Calculated properties

Q: What does PBEsol on HSE06 geometries give for an yttrium vacancy in C-type Y₂O₃ (charge -2, spin 1/2, on the Y site with 6 O at a mean 2.28 Å, about C1 symmetry, nucleus: Y with 6 O at 2.23 to 2.32 Å, 2.3 Å from the atom with the most spin) (remark: this charge is never the stable one; the isotropic part lacks core polarization)?
A: The isotropic hyperfine constant a of yttrium-89 is 5.43 MHz and the anisotropic ⁸⁹Y hyperfine parameter b (A∥ = a + 2b) is -0.42 MHz.